Compound, Case, Theory, Remark, Result
GaN(101̄0) fully covered with Ga–NH₂ and N–H groups (one adsorbate per top-layer Ga or N), "band of the free N-H stretch of hydrogen-bonded NH2 bonded to Ga (one mode per cell) at the reacting site after the step N-H* + HfCl4 → N-HfCl3* + HCl, A_cell = 1.0 nm²", rev-vdW-DF2, not checked against measurements; the product may have lower forms, "infrared intensity (per cell, field normal to the surface) 0.0 km/mol"
Pca2_1 Hf₀.₅Zr₀.₅O₂ (010) slab in vacuum (2 cation layers), "polar c axis, alternate Hf and Zr layers, in-plane relaxed lattice, with as-cut areas, no adsorbates", r²SCAN+rVV10, "not checked against measurements; the film left that phase as it relaxed, and what it became depends on the search", "spacing between cation layers 1 and 2 (counted from the surface, mean of both faces) 2.402 Å"
"tellurium-doped diamond (Fd-3m, 3.12% of C sites substituted, 5.5×10²¹ cm⁻³)", "ordered neutral dopants, r2SCAN lattice parameters of the pristine host, site symmetry 3m, spin-orbit coupling neglected", r2SCAN, "not checked against measurements; another form is close in energy, and other methods may prefer it; a negative gap means that bands overlap; its carriers are neither clearly free nor bound", computed gap between the doped cell's filled and empty bands (at the sampled k-points) -0.207 eV
uncovered (111) face of CoSi₂ with a terminal silicon–cobalt–silicon trilayer, "Ti atom (in I3Ti; bonded to 3 I, and to 4 Si and 3 Co of the surface) of reacted TiI4 (split into I3Ti (on Co and Si) and I (on Co and Si)), 0.91 nm⁻² coverage", RPBE ΔSCF on r²SCAN+rVV10 geometries, "its lab check passed, but had no case like this; its calibration, in a metal, may not carry over; other products may be lower; less sure for a transition metal in a compound", "core-level Ti 2p3/2 binding energy (from the Fermi level, calibrated to one measured line) 454.24 eV"
Si₂H₆(ads) → SiH₃SiH₂(ads) + H(ads) on acetylacetonate-covered Mo(110) (2.3 ligands/nm²), "1.75 nm² cell, acac: acetylacetonate", optB88-vdW//rev-vdW-DF2, the same calculation in rev-vdW-DF2 missed its lab check on clean surfaces' barriers; an adsorbed state may be short-lived; the layer has a lower arrangement that the search missed; further bonds break past the saddle, reverse activation barrier from the separately adsorbed products 1.06 eV
interstitial H at the (101) twin boundary in monoclinic HfO2, "most stable site, charge +1, one solute atom per 0.82 nm²", r2SCAN, no finite-size charge correction, shortest H-O distance from the solute 0.98 Å; Bader charge of the H solute 0.58 e; Voronoi volume of the H solute 9.1 Å³
bare Ir(111), "surface Ir atom (bonded to 9 Ir, and to N of the adsorbate; 0.1 Å above the adsorbate-free surface's top heavy atom; one of 2 alike) beside the adsorbed product of the step Ti(NMe2)4 → Ti(NMe2)3* + NMe2*, coverage 0.98 per nm²", PBEsol ΔSCF on r²SCAN+rVV10 geometries, "its lab check passed, but had no case like this; the product may have lower forms", "core-level Ir 4f7/2 binding energy (from the Fermi level, calibrated to one measured line) 60.55 eV; core-level Ir 4f7/2 binding-energy shift (relative to the substrate's own line) -0.26 eV"
bond scission of adsorbed SiHF₃ that gives SiF₃* and H* on platinum (111), -, optB88-vdW//rev-vdW-DF2, not checked against measurements, reaction energy (each species adsorbed separately) -1.36 eV
reaction SiHCl₃* → SiHCl₂* + Cl* on Si-terminated Mo₃Si(110) precovered with 3.7 N(CH₃)₂ per nm², lateral cell area: 1.35 nm², harmonic transition-state theory on rev-vdW-DF2, "this method missed its lab check on clean surfaces' barriers; the barrier may be too high, as the path starts above the reactants' lowest state; the search may have missed a lower arrangement of the layer; a lower path may have been missed; DFT didn't follow the whole path", "log10 of the forward rate constant in s⁻¹ (200 °C) -0.8; log10 of the forward rate constant in s⁻¹ (300 °C) 1.3; log10 of the forward rate constant in s⁻¹ (400 °C) 2.8; log10 of the reaction probability per collision from the gas (300 °C, if the layer doesn't block it) -12.0"
"amorphous multicomponent oxide with In, Ga and Zn cations in a mole ratio of 1:1:2", "In atom (bonded to 5 O; 3.02 Å from the defect) at interstitial H (charge +1; as a hydroxyl; nearest metals Zn at 2.4 Å, In at 2.6 Å, In at 2.7 Å, Zn at 2.9 Å and Zn at 3.0 Å)", r2SCAN, "not checked against measurements; a learned potential made the glass; without the cell's charged background, about 0.2 eV higher per unit of positive charge; with the core hole its sign may differ", initial-state In 1s binding-energy shift (relative to its element's mean in the defect-free film) 0.16 eV; initial-state In 1s binding-energy shift (relative to the same atom without the defect) 0.11 eV
an N vacancy near the interface of Al2O3 on Al0.25Ga0.75N(0001), "6.1 Å into the Al0.25Ga0.75N from interface 2, the N face, (000-1), of Al0.25Ga0.75N against Al2O3, at a site bonded to 4 Ga", HSE06, one site in one model, "net spin moment (charge state +3) 0.00 μB; shortest distance across the vacancy, Ga-Ga (charge state +3) 3.91 Å"
"NH₂/H-terminated Si(100)-(2×1) (one of each per dimer, all NH₂ on the same side of the dimer row)", "reaction N-H* + Ti(NMe2)4 → N-Ti(NMe2)3* + HNMe2 (first ligand exchange), lateral cell size 1.18 nm²", HSE06-D3(BJ)//r²SCAN+rVV10, "its k-points omit Γ, so the gap may be too wide", "computed gap of the thin slab with its surface states (before the step) 1.96 eV; highest occupied level of the slab (before the step, relative to vacuum) -4.82 eV; lowest unoccupied level of the slab (before the step, relative to vacuum) -2.85 eV; computed gap of the thin slab with its surface states (at the transition state) 2.00 eV; computed gap of the thin slab with its surface states (after the step, with any gaseous product gone) 1.97 eV; highest occupied level of the slab (after the step, with any gaseous product gone, relative to vacuum) -4.37 eV"
subsurface F interstitial in Si-terminated h-MoSi₂(101̄1), "1.4 F nm⁻², minimum-energy site for 2.15 Å ≤ depth ≤ 4.3 Å", rev-vdW-DF2, "metastable, as a structure with a displaced host atom lies lower", height of F above the clean surface's top atoms -3.38 Å; distance from F to the nearest Si 1.80 Å; distance from F to the nearest Mo 2.08 Å; Bader charge of F -0.98 e
first transition state in the aqueous cleavage of the Si-Si bond of SiH2(NH2)-SiH3 (a cluster model of silicon-rich nitride) by OH⁻, "3 further explicit waters, etchant at 1 mol/L, associative path; at this point: Si-O forms and H transfer", ωB97M-V/SMD//B3LYP-D4, -, Si-Si Wiberg bond order (bond to the leaving group) 0.98; intrinsic atomic orbital charge on the central Si 0.77 e; intrinsic atomic orbital charge on the leaving Si 0.36 e; Si-O Wiberg bond order (forming bond) 0.04
a-In-Ga-O (cation ratio In:Ga = 2:1), "O atom (bonded to 2 In and 1 Ga; 2.68 Å from the defect) at an O vacancy holding two H (charge 0; as two H on metals; the missing O was bonded to 2 In and 2 Ga; nearest metals Ga at 2.0 Å, Ga at 2.0 Å, In at 2.6 Å, In at 2.6 Å and Ga at 3.5 Å)", r2SCAN, not checked against measurements; a learned potential made the glass; with the core hole its sign may differ, initial-state O 1s binding-energy shift (relative to its element's mean in the defect-free film) -0.04 eV; initial-state O 1s binding-energy shift (relative to the same atom without the defect) -0.32 eV
"amorphous multicomponent oxide with In, Ga and Zn cations in a mole ratio of 2:3:1", "O atom (bonded to 1 In and 2 Ga at 1.81 to 2.17 Å), melt-quench model no. 5, without defects", r²SCAN with semicore states, such values missed their lab check; a learned potential made the glass, quadrupole coupling C_Q of ¹⁷O 5.92 MHz